Computed values

When triclinic ScSeTe (P$\bar{1}$, no. 2) is calculated with mTASK, the average electron effective mass is 0.48 m_0. When tetragonal tantalum iridium phosphide (Ta$_4$Ir$_5$P$_5$) (I$\bar{4}$, no. 82) is calculated with HSE, the calculated band gap E$_g$ is 1.68 eV.